Formula; Space group; Method; low-frequency dielectric constant
Al3 Ga1 S4 Se4 Sr2; Pm; DFT (r2SCAN); 9